{"compound": "bixbyite O3Y2", "system": "Al_Y–Si_Y, charge +1, C1 symmetry, local vibrational mode: the 2nd highest of 5, mainly a stretch of O-Si", "method": "r²SCAN", "fraction of the mode's kinetic energy on one O atom 1.69 Å from the defect Si atom": 0.61, "KE(defect Si)/KE(mode)": 0.33, "angle of the mode eigenvector to a ⟨111⟩ axis at the defect's silicon atom [deg]": 2}
{"compound": "reactant complex of the gas-phase protolysis Cu(iPr-amd) + CH3CH(CH3)OH → Cu(CH3CH(CH3)O) + HiPr-amd", "system": "singlet; HiPr-amd: N,N'-diisopropylacetamidine, iPr-amd: N,N'-diisopropylacetamidinate", "method": "ωB97X-D3(BJ)", "length of the Cu–N bond that is cleaved in the reaction [Å]": 1.90, "Mayer bond order of the reaction's scissile Cu–N bond": 0.69, "length of the H–O bond that is cleaved in the reaction [Å]": 1.06, "Mayer bond order of the reaction's scissile H–O bond": 0.74, "r(Cu–O) for the bond made in the reaction [Å]": 1.99, "MBO of the Cu–O bond that forms in the reaction": 0.43}
{"compound": "gaseous Sn(hmds)(OH)", "system": "name: (bis(trimethylsilyl)amido)(hydroxo)tin", "method": "ωB97X-D3(BJ)", "interatomic distance d(Sn-N) [Å]": 2.031, "interatomic distance d(Sn-O) [Å]": 1.996, "N-Sn-O bond angle [deg]": 95}
{"compound": "the aqueous cleavage of the Si-N bond of Si(NH2)2F-N(SiH3)2 (a cluster model of silicon nitride) by H3PO4 with H3O⁺", "system": "3 further explicit waters, etchant at 1 mol/L, its parts already together, associative path", "method": "r2SCAN-D4/SMD//B3LYP-D4", "remark": "this method missed its lab check", "Gibbs free energy of the reactant complex relative to the separated reactants at 25 °C [kJ mol⁻¹]": -3.3, "G(first intermediate, adduct) − G(separated reactants) at 25 °C [kJ mol⁻¹]": -30.8, "ΔG of TS2 vs. separated reactants (H transfer, 25 °C) [kJ mol⁻¹]": -30.0, "G(INT2, adduct) − G(separated reactants) at 25 °C [kJ mol⁻¹]": -65.9, "relative free energy ΔG of the adduct INT3 at 25 °C with the separated reactants as reference [kJ mol⁻¹]": -83.8, "free energy ΔG of the fourth reaction intermediate referenced to infinitely separated reactants (adduct, 25 °C) [kJ mol⁻¹]": -84.6}
{"compound": "MgAl2O4 spinel", "space_group": "Fd-3m", "system": "Ru on Mg's site", "method": "DD-RSH-CAM", "remark": "less sure for a partly filled d or f shell; a charge may not be stable; the host's gap may be too wide", "transition level (−/3−) above Ev [eV]": 9.06, "transition level (−/3−) below Ec [eV]": 0.17}
{"compound": "O2Si", "system": "Si knock-on, α-quartz type, PKA coordinated by 4 O, 180-atom supercell, 0 K, recoil direction [0.27 -1 0.73 -0.64], 49° from the direction to a bonded neighbor, impact parameter 1.2 Å with the O atom 3.3 Å ahead", "method": "r2SCAN molecular dynamics", "maximum kinetic energy of any atom other than the PKA at a recoil energy of 11.9 eV [eV]": 1.8, "maximum kinetic energy of any atom other than the PKA at a recoil energy of 14.3 eV [eV]": 2.2, "maximum kinetic energy of any atom other than the PKA at a recoil energy of 17.2 eV [eV]": 2.5, "maximum kinetic energy of any atom other than the PKA at a recoil energy of 20.6 eV [eV]": 3.3, "maximum kinetic energy of any atom other than the PKA at a recoil energy of 24.8 eV [eV]": 1.8, "maximum kinetic energy of any atom other than the PKA at a recoil energy of 29.7 eV [eV]": 1.9}
{"compound": "Si", "space_group": "P63/mmc", "system": "hexagonal-diamond structure, in shear on (0001) along [2-1-10], other stresses relaxed", "method": "HSE06 on r2SCAN geometries", "remark": "the same calculation in r2SCAN missed its lab check", "theoretical shear strength estimated at the r2SCAN peak-stress strain [GPa]": 11.5}
{"compound": "thermal ALD of W on W(110) from W(CH3)6, then NH3", "system": "doses: 10 Pa for 2 s then 100 Pa for 10 s, with 5 s purges", "method": "a mean-field microkinetic model on rev-vdW-DF2 (worse than guessing on published processes)", "remark": "this model missed its lab check; the model has no sink for the precursor's carbon, so any that stays limits growth; saturation is unsure, as dense layers rebuild the surface; no growth of W, with solid C favoured; that may be false, as this functional puts deposition too far uphill", "net W GPC at 100 °C [atoms/nm²]": 0.00, "net W GPC at 200 °C [atoms/nm²]": 0.00, "net W GPC at 300 °C [atoms/nm²]": 0.00, "net W GPC at 400 °C [atoms/nm²]": 0.0080}
{"compound": "monoclinic ZrO2", "space_group": "P21/c", "system": "F on O's site next to Ge on Zr's site, charge 0, spin 1/2, on the O site with 3 Zr at a mean 2.09 Å, about C1 symmetry, nucleus: O with 1 Ge at 1.89 Å and 3 Zr at 2.18 to 2.32 Å, 1.89 Å from the atom with the most spin", "method": "HSE", "remark": "this charge is never the stable one", "¹⁷O Fermi contact term [MHz]": -31.4, "anisotropic part b of the ¹⁷O hyperfine interaction (A∥ = a_iso + 2b) [MHz]": -7.47, "CQ(¹⁷O) [MHz]": -3.71, "asymmetry parameter η": 0.23, "integrated spin magnetization in the atom's Voronoi volume [electrons]": 0.046, "s-projected spin magnetization within the atom's PAW sphere [electrons]": 0.004}
{"compound": "AlIr", "space_group": "Pm-3m", "system": "La_Ir center", "method": "r²SCAN", "remark": "not checked against measurements; the ideal crystal is unstable in this method; may not be converged with the cell's size", "solution energy of La relative to bulk La and bulk Ir [eV]": 6.66}
{"compound": "unmodified RuAl (110) surface", "system": "ordered monolayer of the phosphonic acid C8H19O3P (R-PO(OH)2 → RPO3* + H2, R = octyl), molecules packed at 3.99 per nm², 1 to a cell", "method": "rev-vdW-DF2", "remark": "this kind of calculation missed its lab check; r2SCAN+rVV10's magnetism here may be an artefact; such tilts were far too large", "tail tilt angle θ from the surface normal [deg]": 45}
{"compound": "the sublimation 1/2 Al2(C7H17N2O)2(Me)4(s) → AlC9H23N2O(g) (C7H17N2O has SMILES CN(C)CC([O-])CN(C)C)", "system": "molecular crystal, space group P-1, 1 formula unit per primitive cell, hypothetical packing copied from the In analogue, an ordered model of a disordered crystal", "method": "r2SCAN-D4//rev-vdW-DF2", "remark": "the same calculation in rev-vdW-DF2 missed its lab check on differences between like compounds", "ΔH_sub(298 K) [kJ mol⁻¹]": 121.8}
{"compound": "interstitial fluorine in amorphous InGaZnO4 quenched at 270 K/ps", "system": "mean of the values at the individual sites", "method": "HISS", "remark": "a learned potential made the glass; not checked against measurements; a lower hop is often missed; one hop doesn't show how mobile it is", "minimum hopping barrier Eb of F in charge state -1 [eV]": 0.99}
{"compound": "gaseous ZnMe2(NH3)", "system": "name: amminedimethylzinc", "method": "binary-encounter-Bethe (BEB) theory on Hartree-Fock orbitals with an ωB97M-V threshold", "remark": "this method missed its lab check", "σ_max (total electron-impact ionization) [Å²]": 12.4}
{"compound": "LaF3(0001)", "system": "reaction La* + 3 F* + 3 Hdmae(g) → La vacancy + La(dmae)3(g) + 3 HF(g) (dmae = 2-dimethylaminoethoxide) at a top La atom (originally bonded to 9 F), 1.33 nm² cell", "method": "r2SCAN+rVV10", "remark": "this method missed its lab check on which materials etch", "ΔE_overall per atom removed [eV]": 6.87}
{"compound": "otherwise clean InN(10-10) surface", "system": "reaction C2H5* → H* + C2H4(g) (β-hydride elimination; the group's β H atom goes to a surface N atom that is three or more bonds from its site) at two bonded surface atoms (In-C2H5 and N-H), 1.61 nm² simulation cell", "method": "HSE06-D3(BJ)//r2SCAN+rVV10", "remark": "not checked against measurements; its electronic state is in doubt", "reaction energy to the adsorbed products, before desorption [eV]": 0.22, "ΔE_des of the gaseous product [eV]": 0.55}
{"compound": "reaction MoH2Cp2(g) + 2 SiH4(g) → MoSi2(s) + 10/3 CH3CCH(g) + 10/3 H2(g)", "method": "rev-vdW-DF2", "remark": "this method missed its lab check, putting depositions too far uphill", "E_elec(products) − E_elec(reactants) [eV]": 2.51, "reaction Gibbs energy at 200 °C with all gaseous species at partial pressures of 1 bar [eV]": -0.29, "reaction Gibbs energy at 300 °C with all gaseous species at partial pressures of 1 bar [eV]": -0.86, "reaction Gibbs energy at 400 °C with all gaseous species at partial pressures of 1 bar [eV]": -1.44}
{"compound": "α-Al2O3", "space_group": "R-3c", "system": "C_O–Cu_i, charge +1, spin 1, about C1 symmetry, nucleus: Cu with 1 C at 1.89 Å, 5 O at 1.98 to 2.11 Å and 2 Al at 2.21 to 2.27 Å, part of the defect, 1.89 Å from the atom with the most spin", "method": "PBEsol on HSE06 geometries", "integrated spin magnetization in the atom's Voronoi volume [electrons]": 0.474}
{"compound": "pristine Cu(110)", "system": "ordered monolayer of the thiol C18H38S (R-SH → RS* + ½ H2, R = octadecyl), molecules packed at 3.72 per nm², 1 to a cell", "method": "rev-vdW-DF2", "remark": "this kind of calculation missed its lab check; without the metal adatoms that real thiolates bind", "monolayer thickness (top atom of the uncoated surface to top atom of the molecules, excluding H) [Å]": 17.0}
{"compound": "Ir", "space_group": "Fm-3m", "system": "Mn-H pair (Mn on Ir's site and interstitial H), 108-site supercell, 1.98 Å apart, sharing 4 host neighbours, H beside 5 Ir", "method": "r²SCAN", "change in relaxation volume upon pair formation [Å³]": -0.2, "largest displacement among the host lattice atoms [Å]": 0.05, "QTAIM atomic charge q(Mn) [e]": 0.99, "minimum Mn-Ir distance [Å]": 2.68, "offset Δr(Mn) from the lattice site [Å]": 0.06, "QTAIM atomic charge q(H) [e]": -0.04}
{"compound": "cleavage of the Zr–O bond by H2O2 (O–O bond retained) in water for the Zr(OH)F2-OZr(OH)3 cluster model of ZrO2", "system": "with 3 extra explicit water molecules and 1 M etchant, route where the new group first attaches to the metal", "method": "LC-ωPBE-D3(BJ)/SMD//B3LYP-D4", "remark": "this method missed its lab check; includes the metal's uptake of water; the metal may hold too few waters; forms with a further bridge, which can be much lower, were left out", "G(TS4) − G(separated reactants) for Zr-O cleavage at 25 °C [kJ mol⁻¹]": -53.6, "relative free energy of the product complex (PC) at 25 °C, with the sum of the isolated reactants set to zero [kJ mol⁻¹]": -84.0}
{"compound": "Au", "space_group": "Fm-3m", "system": "F interstitial at the (111) ISF", "method": "RPBE on rescaled r2SCAN geometries (VASP)", "remark": "not checked against measurements", "minimum segregation energy over the fault sites (E_seg < 0 when bound) [eV]": 0.011}
{"compound": "zinc-blende ZnS(110), with one H2S for each top Zn, a third of them split into SH and H", "system": "band of the rock of SH2 bonded to Zn (mixed with the wag of SH2 bonded to Zn; 2 modes per cell) at the reacting site after the step S-H* + SiMe3(NMe2) → S-SiMe3* + HNMe2, 1.2 nm² cell", "method": "GGA-PBEsol", "remark": "not checked against measurements; the product may have lower forms; rough, from few k-points", "total in-plane IR intensity per cell (both components added) [km/mol]": 36}
{"compound": "oxygen vacancy with incorporated nitrogen near the interface between amorphous HfO2 and the amorphous In3GaZn2O8 beneath it", "system": "depth in a-In3GaZn2O8 = 2.9 Å, relative to interface 1", "method": "r²SCAN", "remark": "one site in one model; the glass itself may hold the carrier; the passivant doesn't stay bonded at the defect; includes a wider rearrangement of the stack; its depth differs with its charge; the same calculation in HSE06 missed its lab check", "+5/+4 CTL referenced to the VBM of amorphous In3GaZn2O8 [eV]": 0.20}